Calculated properties

Within PBEsol ΔSCF on r2SCAN+rVV10 geometries, a C atom (bonded to 2 H and 2 C) of intact adsorbed EtCOOH on (2×2)-O_fcc/Ir(111) at θ_O = 0.25 (areal coverage of 0.98 per square nanometer) (remark: its lab check passed, but had no case like this; at best metastable, as a reacted form is lower; the hole is probably overscreened in this small cell) is found to have a binding energy of the C 1s photoemission line (zero at the Fermi level, calibrated using one measured line) of 285.36 eV.

Within PBE0-D3(BJ) on r2SCAN+rVV10 geometries, the reaction Si-Si + CH3OH → Si-OCH3 + H-Si of one molecule with one Si-Si bond in hydrogenated amorphous silicon, with 10% H (modelled as H12Si108) (lowest found in a search over such bonds) (remark: the same calculation in r2SCAN+rVV10 missed its lab check on reaction energies; a learned potential made the glass; some cells of the glass have a lower form; includes a settling of the glass itself) is found to have a reaction energy relative to the gas-phase molecule and the pristine glass (negative = exothermic) of -2.01 eV.

Within LAK on r2SCAN geometries, an O atom (bonded to 3 In; to 4 In without the defect; 3.28 Å from the defect) at an O vacancy (charge +2; the missing O was bonded to 4 In; nearest metals In at 2.3 Å, In at 2.5 Å, In at 2.7 Å, In at 2.8 Å and Zn at 3.1 Å) in amorphous InZnO_x (In/Zn = 1/1) (remark: such values missed their lab check; a learned potential made the glass; includes a lasting rearrangement of the glass) is found to have a C_Q(¹⁷O) of 4.97 MHz.

Within LAK on r2SCAN geometries, an In atom (bonded to 6 O; to 5 O without the defect; 2.86 Å from the defect) at interstitial H (charge +1; as a hydroxyl; nearest metals Ga at 2.4 Å, Ga at 2.6 Å, Ga at 2.7 Å, In at 2.8 Å and In at 2.9 Å) in amorphous InGaO_x (In/Ga = 1/5) (remark: such values missed their lab check, which had only other elements; a learned potential made the glass; the sign means little, as η is near 1) is found to have a C_Q(¹¹⁵In) of -167 MHz.

SiH$_2$I$_2$* ⟶ SiHI$_2$* + H* on a 17.7 nm⁻² Pt-precovered, Si-terminated PtSi(011) surface (b < a < c) (A = 1.58 nm²) was studied in rev-vdW-DF2 (remark: not checked against measurements; an adsorbed state may be short-lived; it may split as it lands; a pose with a barely broken bond is lower), where its energy of reaction with all species adsorbed separately equals -1.18 eV.

Within transition-state theory on RPBE, Nb_1 on Ni(100) (remark: the same calculation in r2SCAN+rVV10 missed its lab check on barriers) is found to have a per-path rate constant for hopping in the lowest-barrier direction at 25 °C of 0.00071 s⁻¹, a per-path rate constant for hopping in the lowest-barrier direction at 100 °C of 0.98 s⁻¹, a per-path rate constant for hopping in the lowest-barrier direction at 250 °C of 3700 s⁻¹ and a per-path rate constant for hopping in the lowest-barrier direction at 400 °C of 360000 s⁻¹.

Within r2SCAN with HSE06 band edges, Sb on P's site in InAlP2 in P-4m2 (in the growth that favours it most, with chemical potentials relative to the elements of 0 eV for Sb and -0.26 eV for P) (remark: not checked against measurements) is found to have an E$_{form}$ at the VBM (q = 0) of 0.81 eV and a defect formation energy at mid-gap of 0.81 eV.

the aqueous cleavage of the Si-Br bond of Si(SiH3)3-Br (a cluster model of silicon after a halogen's etch) by acid hydrolysis with H3O⁺ (1 further explicit water, etchant at 1 mol/L, associative path) was studied in B3LYP-D4/C-PCM (remark: this method missed its lab check; rough, as its top isn't a saddle; with so few waters the barrier may be far off), where its increase in Gibbs energy at 25 °C across the pair of points setting the barrier in ωB97M-V equals 120.7 kJ/mol.

The band of the Si-O stretch of OH bonded to Si (mixed with the motion of the slab's own bonds; bend of OH bonded to Si; the higher in wavenumber of 2 such; 2 modes per cell) at the reacting site after the step O-H* + SiMe3(OEt) → O-SiMe2(OEt)* + CH4 on α-cristobalite SiO$_2$(101) with a single-silanol density of 4.9 nm⁻² (simulation cell of 1.6 nm²) was studied in r2SCAN+rVV10 (remark: such values missed their lab check in r2SCAN+rVV10; the product may have lower forms), where its harmonic vibrational frequency (intensity-weighted average) equals 980 cm^-1 and its ω$_{harm}$ (D in place of H) equals 949 cm^-1.

Si (Fd-3m) with Be on 3.12% of the Si sites (1.5×10²¹ cm⁻³) (periodic array of neutral dopants, at the undoped r2SCAN lattice, no spin-orbit coupling) was studied in HSE06 on r2SCAN geometries (remark: not checked against measurements), where its doping-induced valence band edge shift (aligned at the host cores) equals 0.366 eV, its unfolded spectral weight of the valence band maximum equals 91 %, its percentage contribution of beryllium to the valence band maximum (VBM) equals 7.2 %, its CBM shift upon doping, with host-core alignment equals 0.164 eV, its CBM spectral weight equals 98 % and its projection of the CBM state onto Be equals 1.2 %.

Within r2SCAN with HSE06 band edges, a $\mathrm{Ag_{Al}}$ center in YAl$_3$N$_4$ in Cm (chemically ordered alloy, host site 2a with 4-fold N coordination, d$_{avg}$ = 1.96 Å, in the growth limit that most favors the defect, μ_Ag = 0 eV and μ_Al = -2.23 eV vs. the elements) (remark: the host itself is unstable; the chemical potentials are unsure; an unsure finite-size correction; not checked against measurements) is found to have an E$_{form}$ at the VBM (q = +4) of 2.00 eV and an E$_{form}$ at the VBM (q = +3) of 2.24 eV.

Within DFT-HSE06, N on O's site with added H near the interface of amorphous HfO2 on amorphous InGaZn4O7 (0.5 Å into the amorphous InGaZn4O7 from interface 1) (remark: one site in one model; the defect moves or rebonds away from this site; its depth differs with its charge; the passivant doesn't stay bonded at the defect; includes a wider rearrangement of the stack; not checked against measurements) is found to have an energy to release H to an interstitial site 5.8 Å into amorphous InGaZn$_4$O$_7$, Fermi level at the VBM of amorphous InGaZn$_4$O$_7$ of -0.19 eV and a binding energy (positive if bound) relative to interstitial H 5.8 Å into the amorphous InGaZn$_4$O$_7$, Fermi level at mid-gap of amorphous InGaZn$_4$O$_7$ of -0.19 eV.

gaseous SiH3(dmae) (name: (2-dimethylaminoethoxy)silane) was studied in G0W0@ωB97X-D3(BJ)//ωB97X-D3(BJ), where its vertical ionization energy from occupied level 7 (counted from the HOMO, degenerate levels as one) equals 13.6 eV, its vertical ionization energy from occupied level 8 (counted from the HOMO, degenerate levels as one) equals 14.4 eV, its vertical ionization energy from occupied level 9 (counted from the HOMO, degenerate levels as one) equals 14.6 eV, its vertical ionization energy from occupied level 10 (counted from the HOMO, degenerate levels as one) equals 15.0 eV, its vertical ionization energy from occupied level 11 (counted from the HOMO, degenerate levels as one) equals 15.3 eV and its vertical ionization energy from occupied level 12 (counted from the HOMO, degenerate levels as one) equals 16.0 eV.

The etch step (*Ge)(*GeH)(*Si)SiH → the surface without it + SiH2(g) (SiH2 leaving, with its neighbour's H) on (100) surface of Si$_{0.5}$Ge$_{0.5}$ in the 2×1 reconstruction with one H at each end of every dimer (at the Si that starts bonded to H at 1.49, Si at 2.36, Ge at 2.40 and Ge at 2.45 Å, whose 2.40 Å bond breaks, whose 2.36 Å bond breaks, whose 2.45 Å bond breaks, 1.22 nm² cell) was studied in HSE06-D3(BJ)//r2SCAN+rVV10 (remark: its k-points omit Γ, so the gap may be too wide; one random arrangement of the alloy), where its calculated gap between the highest occupied and lowest unoccupied levels of the thin slab before reaction, including surface states equals 2.07 eV, its highest occupied level of the slab relative to the vacuum level before reaction equals -5.26 eV and its slab conduction band minimum (CBM) including surface states, relative to vacuum, before reaction equals -3.19 eV.

the reaction Mo((CH3)3CN)2(N(CH3)2)2* → Mo(CH3C(CH2)(CH3)N)((CH3)3CN)(N(CH3)2)2* + H* on Mo(321) precovered with 7.8 H per nm² (1.67 nm² cell) was studied in RPBE//rev-vdW-DF2 (remark: the reactant is unbound in this method, so this means little), where its activation energy (E$_a$) relative to the adsorbed reactant state equals 0.64 eV.

a single Co atom adsorbed on Ti(0001) at a biaxial strain of −3% was studied in DFT-PBEsol (remark: not checked against measurements; probably depends on the cell's size; the program warned about an electronic state; functionals disagree on its spin; the clean slab's structure differs between functionals), where its hopping diffusion barrier E$_{hop}$ along the lowest-barrier direction equals 0.275 eV.

Within optB88-vdW//rev-vdW-DF2, the reaction Rh(MeCp)(chd)* → Rh(MeCp)* + chd* on Rh(211) precovered with 1.7 (MeCp) per nm² (1.78 nm² cell, chd: 1,3-cyclohexadiene) (remark: the same calculation in rev-vdW-DF2 missed its lab check on clean surfaces' barriers; an adsorbed state may be short-lived; the layer has a lower arrangement that the search missed; DFT didn't follow the whole path) is found to have an activation energy (E$_a$) relative to the adsorbed reactant state of 1.50 eV.

A C atom (in C9H15Pt; bonded to 3 H and Pt; 5.1 Å above the adsorbate-free surface's top heavy atom) of the adsorbed product of the step Pt(MeCp)Me3 → C9H15Pt* + H* (Pt(MeCp)Me3 dissociates at a C-H bond of the ring's methyl) on Pt(111), with a quarter layer of O in fcc hollows (2×2) (coverage 0.94 per nm²) was studied in PBEsol ΔSCF on r2SCAN+rVV10 geometries (remark: its lab check passed, but had no case like this; the program warned about the relaxation's electronic state; the product may have lower forms; a charge-transfer final state, so the main line may lie higher), where its binding energy of the C 1s photoemission line (zero at the Fermi level, calibrated using one measured line) equals 283.88 eV.

gaseous GaCl(NMe2)2 (name: chlorobis(dimethylamido)gallium) was studied in binary-encounter-Bethe (BEB) theory on Hartree-Fock orbitals with an ωB97M-V threshold (remark: this method missed its lab check), where its maximum of the total ionization cross section σ$_{ion}$(E) for electron collisions equals 20.8 Å².

Within ωB97M-V//ωB97X-D3(BJ), the gas-phase ligand exchange Ir(acac)(CO)2 + Al(CH3)2Cl → IrCl(CO)2 + Al(acac)(CH3)2 (acac: acetylacetonate) (remark: not checked against measurements) is found to have a reaction Gibbs energy Δ$_r$G at 100 °C and 1 bar of -9.3 kJ/mol, a reaction Gibbs energy Δ$_r$G at 200 °C and 1 bar of -10.4 kJ/mol, a reaction Gibbs energy Δ$_r$G at 300 °C and 1 bar of -11.6 kJ/mol and a reaction Gibbs energy Δ$_r$G at 400 °C and 1 bar of -12.9 kJ/mol.

the gas-phase reaction HfCl$_3$F + HCl → HfCl$_4$ + HF was studied in transition-state theory with Eckart tunneling on PW6B95-D3(BJ)//ωB97X-D3(BJ) (remark: the same calculation in ωB97M-V missed its lab check on rates), where its log10 of the high-pressure-limit rate constant (cm³ molecule⁻¹ s⁻¹) at 100 °C equals -16.9, its log10 of the high-pressure-limit rate constant (cm³ molecule⁻¹ s⁻¹) at 200 °C equals -16.1, its log10 of the high-pressure-limit rate constant (cm³ molecule⁻¹ s⁻¹) at 300 °C equals -15.6 and its log10 of the high-pressure-limit rate constant (cm³ molecule⁻¹ s⁻¹) at 400 °C equals -15.2.

Within rev-vdW-DF2, adsorbed SiH$_3$N(CH$_3$)$_2$ on the Si-terminated (111) surface of C54-phase TiSi$_2$ at a C$_6$H$_6$ precoverage of 1.7 nm⁻² (A = 1.82 nm²) is found to have a shortest N–Si bond length between adsorbate and surface of 1.98 angstrom, a shortest adsorbate-surface Si-Si bond length of 2.56 angstrom, a shortest Si–Ti bond length between adsorbate and surface of 2.63 angstrom, a shortest H–Ti bond length between adsorbate and surface of 1.82 angstrom, a C–N bond distance in the adsorbate of 1.48 angstrom and a N–Si bond distance in the adsorbate of 1.90 angstrom.

Within DFT-r2SCAN, the $\mathrm{P_{Si}}$–$\mathrm{P_{Si}}$ complex in sinoite (disilicon dinitride oxide) (charge -2, atom: P with 1 O at 1.70 Å and 1 N at 1.83 Å, part of the defect) is found to have a P Bader charge q (ground state) of 0.77 e.

Interstitial K in cristobalite-like GeSe2 in I-42d was studied in r2SCAN+rVV10, where its Bader charge of the K atom in charge state +1 equals 0.78 e.

Within DD-PBE0 on HSE06 geometries, the $\mathrm{Li_{Ga}}$–$\mathrm{Zr_{Ga}}$ complex in monoclinic gallium oxide (charge +1, spin 1, on the Ga site with 4 O at a mean 1.84 Å and the Ga site with 6 O at a mean 2.00 Å, about C1 symmetry, nucleus: Ga with 6 O at 1.92 to 2.09 Å, 2.02 Å from the atom with the most spin) is found to have a C$_Q$(⁶⁹Ga) of 13.1 MHz and a local spin population from Voronoi analysis of -0.006 electrons.

Within r2SCAN on r2SCAN+rVV10 geometries, a Cl atom (bonded to 2 In of the surface) of reacted SiMe3Cl (split into C3H9FSi (with F from the slab, with no bond to the surface) and Cl (on In)) on fluorinated (111) face of bixbyite-structured In$_2$O$_3$ carrying 3.4 bridging fluorine atoms per square nanometer (areal coverage of 0.56 per square nanometer) (remark: other products may be lower) is found to have a ground-state QTAIM charge of Cl of -0.67 e, a q$_{Bader}$(Cl) with the core hole (hole charge included) of 0.03 e and a number of electrons gained by the adsorbate on core-hole formation from Bader analysis, which overestimates the charge transfer of 0.28.

Within rev-vdW-DF2//r2SCAN+rVV10, the reaction Zn* + 2 F* + H2O(g) → Zn vacancy + ZnF(OH)(g) + HF(g) at a top Zn atom (originally bonded to 5 F) on (110) surface of ZnF$_2$ (cell area 1.65 nm²) (remark: r2SCAN+rVV10 missed its lab check on which materials etch) is found to have an overall ΔE per removed atom of 3.35 eV.

planar-constrained hexagonal h-AlN with 8.33% of the cations replaced by Mg and 8.33% by Zr (epitaxial constraint: wurtzite-phase (0001), biaxial strain 0%, single quasirandom configuration, Al$_{40}$Mg$_4$Zr$_4$N$_{48}$) was studied in DFT-r2SCAN (remark: not checked against measurements), where its energy relative to the wurtzite film equals 328.2 meV per formula unit.

An O atom (bonded to 4 Zn; 3.40 Å from the defect) at an O vacancy with one H 3.8 Å away (charge -1; as H on metal; the missing O was bonded to 2 Ga and 1 Zn; the metals nearest to the vacant site are Zn at 1.7 Å, Ga at 1.8 Å, Zn at 2.1 Å, Zn at 2.4 Å and Zn at 2.8 Å) in amorphous Ga-Zn oxide (Ga:Zn = 1:2) was studied in DFT-r2SCAN (remark: such values missed their lab check; a learned potential made the glass; metals trap two of the electrons, and in HSE06 such forms are almost never as stable as charge +1), where its C_Q(¹⁷O) equals -2.73 MHz and its asymmetry parameter η of the electric field gradient tensor equals 0.57.

Within DFT-r2SCAN, an O atom (neighbours Ga at 1.88 Å (which has 5 O), Ga at 1.92 Å (3 O), In at 2.08 Å (5 O); 3.23 Å from the defect) at an O vacancy with one H 3.2 Å away (charge -1; as H on metal; the missing O was bonded to 1 In and 2 Ga; the metals nearest to the vacant site are In at 1.7 Å, Ga at 1.7 Å, Ga at 2.2 Å, Ga at 2.6 Å and Ga at 3.5 Å) in amorphous InGaO_x (In/Ga = 1/1) (remark: not checked against measurements; a learned potential made the glass; metals trap two of the electrons, and in HSE06 such forms are almost never as stable as charge +1; includes a lasting rearrangement of the glass; without the cell's charged background, about 0.2 eV higher per unit of positive charge; with the core hole its sign may differ) is found to have an initial-state chemical shift of the O 1s binding energy from its mean in the defect-free film of -0.51 eV and an initial-state oxygen 1s core-electron binding energy minus that of the same atom without the defect of -0.65 eV.

Within LAK ΔSCF on r2SCAN geometries, an O atom (neighbours Zn at 1.90 Å (which has 3 O), Zn at 1.98 Å (4 O), Zn at 2.02 Å (4 O), In at 2.44 Å (6 O); 2.45 Å from the defect) at an O vacancy (charge +2; the missing O was bonded to 4 Zn; nearest metals Zn at 2.0 Å, Zn at 2.1 Å, Zn at 2.3 Å, Zn at 2.5 Å and Zn at 3.3 Å) in amorphous In-Zn oxide (In:Zn = 1:5) (remark: not checked against measurements; a learned potential made the glass; includes a lasting rearrangement of the glass; without the cell's charged background, about 0.2 eV higher per unit of positive charge) is found to have an O 1s chemical shift in binding energy, referenced to the average of all O sites in the defect-free film of 0.55 eV.

A Ga atom (bonded to 4 O; 3.14 Å from the defect) at an O vacancy (charge 0; the missing O was bonded to 3 Ga; nearest metals Ga at 1.5 Å, Ga at 1.9 Å, Ga at 2.2 Å, Ga at 3.1 Å and Zn at 3.4 Å) in amorphous GaZnO_x (Ga/Zn = 2/1) was studied in LAK on r2SCAN geometries (remark: such values missed their lab check; a learned potential made the glass; includes a lasting rearrangement of the glass), where its quadrupole interaction constant C_Q of the ⁷¹Ga nucleus equals -9.0 MHz.